DFT results

compound & case & method & remark & result \\
\hline
layered hexagonal (held flat) GaN with Sc on 16.7% of the cation sites, with the dopants filling whole columns along c & stress-free, Ga40Sc8N48 cell & HSE06 on r2SCAN+rVV10 geometries & not checked against measurements & highest filled level relative to the wurtzite phase's (aligned at the anions) 0.74 eV; lowest empty level relative to the wurtzite phase's (aligned at the anions) -0.09 eV \\
V_O with added Se near the a-SiO2/a-InGaZnO4 interface (model 2) & d_int = 0.5 Å (in a-InGaZnO4, from interface #1) & HSE06 & one site in one model; includes a wider rearrangement of the stack; not checked against measurements & binding energy (positive if bound) relative to a free Se atom (charge +1 before and after) 2.98 eV; binding energy (positive if bound) relative to a free Se atom (charge 0 before and after) 4.33 eV \\
α-cristobalite SiO2(101) with 4.9 single silanols per nm² & reaction O-Zr(C5H5)(NMe2)2* + O3 → O-Zr(NMe2)2(C5H5O3)* (oxidant's insertion; following O-H* + ZrCp(NMe2)3 → O-Zr(C5H5)(NMe2)2* + HNMe2; the grafted Zr is bonded to one O of the surface), 1.63 nm² cell & rev-vdW-DF2//r2SCAN+rVV10 & not checked against measurements & reaction energy (from the separated reactants to the product) -0.68 eV \\
bare Cu(111) surface & tricarbonyl(1,3-cyclohexadiene)ruthenium adsorbed, A = 0.88 nm² per cell & r2SCAN+rVV10 & a lower, reacted state exists & molecular adsorption energy (negative if bound) -1.17 eV \\